{"compound": "Mg4ZnSe5", "space_group": "#160", "system": "+1.5% axial strain in the [1-100] direction", "method": "PBEsol", "strain energy [meV per atom]": 0.860, "tension-positive uniaxial stress [GPa]": 0.734}